- Zr6SiSb2 (P31m): WC DOS near EF (about ±0.4 eV) 0.636 states/eV per atom
- tetragonal Fe5Co3PtNi (P4mm, tetragonal), (110) slab, 3.8 Å thin film: HSE06 magnetic moment per atom 2.34 μB per atom
- ScCoBN (P4/nmm), Bi substituting for Sc, 1 in 8: LDA (remark: doubtful: it includes the strain energy of another functional's geometry) ΔE_sub 7.08 eV
- tetragonal RbK4CuO2Se (P4/mmm, tetragonal), neutral rubidium vacancy defect, pure-element reservoirs, 36-atom supercell: PBEsol defect formation energy 1.44 eV
- rhombohedral Co4ZnGa3 (R-3m, rhombohedral), (11-20) slab, 6.0 Å thin film: HISS (remark: doubtful: the cells may be in different spin or electronic states, so their differences needn't come from the stated change) magnetic moment per atom 0.85 μB per atom
- Sr2Ag5Ga3 (P-4m2): LDA DOS near EF (about ±0.4 eV) 0.345 states/eV per atom
- M-type LuTaO4, manganese-for-lutetium substitution, substitution level 1/4: r2SCAN net spin magnetic moment per cell 4 μ_B, highest spin magnetic moment among all atomic sites 3.473 μ_B
- cubic InNiGe (F-43m, cubic), (110) slab, 10.4 Å thin film: HSE06 workfunction 4.47 eV
- GaS (R-3m), W substituting for Ga, 1 in 14: LDA calculated HOMO-LUMO gap 0.000 eV
- triclinic KHSe3 (P-1, triclinic), (100) slab, 18.9 Å thin film: PBEsol+D3(BJ) calculated Eg (direct) 0.967 eV
- tetragonal ZrPd2Ag (P4/mmm, tetragonal), neutral antisite zirconium on the palladium sublattice, 32-atom host supercell: r2SCAN DOS near EF (about ±0.4 eV) 0.518 states/eV per atom
- monoclinic LiC2O2 (C2/m, monoclinic), silicon-for-carbon substitution (site 2 of 2), substitution level 1/20: r2SCAN+D4 (remark: doubtful: the cell isn't fully relaxed) ΔE_sub -0.22 eV
- BaAgBiS3 (P21/m), (100) surface, 8.2 Å film: HSE06 mean NN distance 2.630 Å, film thickness (nucleus to nucleus) 7.447 Å, min. internuclear distance 2.428 Å
- triclinic Fe2Sn13 (P-1, triclinic), (001) slab, 15.7 Å thin film: PBEsol mean NN distance 2.598 Å, film thickness (nucleus to nucleus) 14.14 Å, min. internuclear distance 2.362 Å
- tetragonal AgSn (I4/m, tetragonal): r2SCAN atomic volume 22.5 A^3/atom
- tetragonal Ti5WCo4 (P4/mmm, tetragonal), (110) slab, 8.5 Å thin film: HISS DOS near EF (about ±0.2 eV) 0.505 states/eV per atom